Calculated properties

orthorhombic CaGaAl in Pnma / DFT (r2SCAN) / unscreened Drude plasma energy 2.87 eV / lowest of the three principal unscreened plasma energies 2.09 eV / lowest plasmon energy 13.19 eV / α_s (opaque sample) 43 % / luminous transmittance of a 10 nm thick film 14 % / hyperbolic window width 0.00 eV